Crystal	System	Functional	Remark	Result
α-cristobalite SiO2(101) with 4.9 single silanols per nm²	loss peak (mostly the umbrella of CH3 bonded to Si) in the infrared difference spectrum (after less before, reacting groups only, field normal to the surface, 20 cm-1 line width) of the step O-SiMe3* + SiH2(NEt2)2 → O-SiH2(NEt2)* + SiMe3(NEt2) (earlier: SiMe3(NMe2) binds at O-H and loses NMe2 as HNMe2), 1.6 nm² cell	r2SCAN+rVV10	such values missed their lab check in r2SCAN+rVV10; the product may have lower forms	harmonic wavenumber 1274 cm-1
amorphous InGaZnO4 surface with 6.9 OH groups per nm²	band of the O-H stretch of hydrogen-bonded OH bonded to two Zn (one mode per cell) at the reacting site before the step O-H* + O-AlCl2* → (O)2AlCl* + HCl (earlier: AlCl3 monomer binds at O-H and loses Cl as HCl), 1.2 nm² cell	rev-vdW-DF2	such values missed their lab check in r2SCAN+rVV10; one small patch, and a learned potential made the glass; other bonds also changed, which the equation doesn't show	harmonic wavenumber 3457 cm-1
Si(100)-(2×1)-H phase with all dimers doubly occupied as H–Si–Si–H	band of the antisymmetric Ir-O stretch of O bonded to C and Ir (mixed with the C-C stretch of CH3 bonded to C; one mode per cell) at the reacting site after the step Si-H* + Ir(acac)3 → Si-Ir(acac)2* + Hacac, 1.2 nm² cell	PBEsol	the product may have lower forms	harmonic wavenumber 465 cm-1
hydroxylated (-111)-oriented monoclinic HfO2 surface with 2.3 × 10¹⁴ terminal and 2.3 × 10¹⁴ bridging OH per cm²	band of the Hf-F stretch of F bonded to Hf and Mo (the higher in wavenumber of 2 such; 2 modes per cell) at the reacting site before the step O-MoF5* + H2O → O-MoF4(OH)* + HF (earlier: MoF6 binds at O-H and loses F as HF), 1.3 nm² cell	PBEsol	such values missed their lab check in r2SCAN+rVV10; other bonds also changed, which the equation doesn't show; less sure, as it couples to atoms that were held	harmonic wavenumber (intensity-weighted mean) 456 cm-1
β-Si3N4(0001) surface terminated with 6.0 NH2 and 6.0 NH per nm²	band of the wag of NH2 bonded to Hf (mixed with the torsion of NH2 bonded to Hf; one mode per cell) at the reacting site after the step N-HfCl2(NH2)* + NH3 → N-HfCl(NH2)2* + HCl (earlier: HfCl4 binds at N-H and loses Cl as HCl, then NH3 replaces the grafted group's Cl with NH2, releasing HCl), 1.5 nm² cell	r2SCAN+rVV10	such values missed their lab check in r2SCAN+rVV10; the product may have lower forms; less sure, as it couples to atoms that were held	harmonic wavenumber 480 cm-1; harmonic wavenumber with D in place of H 369 cm-1